## Cr2SiO4 (chromium(II) orthosilicate) [Fddd], temperature: 600
Boltzmann equation in PET-OMat, on a structure that the potential relaxed and DFT didn't results
remark: without scattering by spins
mean lattice thermal conductivity at 600 K by the Boltzmann equation in a learned potential: 2.74 W/(m K)
lattice thermal conductivity in its best direction at 600 K by the Boltzmann equation in a learned potential: 4.17 W/(m K)
lattice thermal conductivity in its worst direction at 600 K by the Boltzmann equation in a learned potential: 1.43 W/(m K)
ratio of the best direction's lattice thermal conductivity to the worst's at 600 K by the Boltzmann equation in a learned potential: 2.91
mean lattice thermal conductivity with one isotope of each element at 600 K by the Boltzmann equation in a learned potential: 2.75 W/(m K)
lattice thermal conductivity along a at 600 K by the Boltzmann equation in a learned potential: 2.63 W/(m K)